HSE run on monoclinic HfO2 (space group P21/c, No. 14), pair made of a N-for-O substitution and a N-for-O substitution, charge +1, spin 1/2, on the O site with 3 Hf at a mean 2.08 Å and the O site with 3 Hf at a mean 2.08 Å, about C1 symmetry, nucleus: Hf with 6 O at 2.04 to 2.26 Å and 1 N at 2.19 Å, 3.04 Å from the atom with the most spin (remark: the isotropic part lacks core polarization) finished: smallest-magnitude principal value of the ¹⁷⁷Hf hyperfine tensor = 75.0 MHz, principal component of A(¹⁷⁷Hf) with the second-largest magnitude = 76.1 MHz, ¹⁷⁷Hf A-tensor eigenvalue of largest magnitude = 94.5 MHz
HSE run on ordered Hf0.5Zr0.5O2 (space group Pc, No. 7), missing Hf atom, polar orthorhombic phase, Hf and Zr in alternate (001) planes, charge -1, spin 1/2, about C1 symmetry, nucleus: Hf with 7 O at 2.08 to 2.29 Å, 2.98 Å from the atom with the most spin (remark: the state is in doubt; the isotropic part lacks core polarization) finished: smallest-magnitude principal value of the ¹⁷⁷Hf hyperfine tensor = 21.7 MHz, principal component of A(¹⁷⁷Hf) with the second-largest magnitude = 22.1 MHz, ¹⁷⁷Hf A-tensor eigenvalue of largest magnitude = 33.0 MHz